Simulation summary

| Compound | System | Functional | Remark | Fermi-level-independent charge state within the band gap of Ge [e] |
|---|---|---|---|---|
| Ge dangling bond with two Ge back bonds and one O back bond near the Ge(001)/Al2O3 interface after F addition | distance from interface 1 0.8 Å, within Ge, upper (001) face adjoining Al2O3 | r2SCAN | one site in one model; shallow levels aren't counted; a lower structure may be missing; the passivant also bonds to other atoms | 0.00 |